Computed values

rev-vdW-DF2 gives the reaction HCOOH* → HCOO* + H* on Mo(321) precovered with 1.2 PhEt per nm² (1.67 nm² cell, PhEt: ethylbenzene) (remark: this method missed its lab check on clean surfaces' barriers; the clean surface's cell may differ in width) a transition-state destabilisation relative to the clean surface, both energies referenced to the gas (positive = less stable) of -0.20 eV.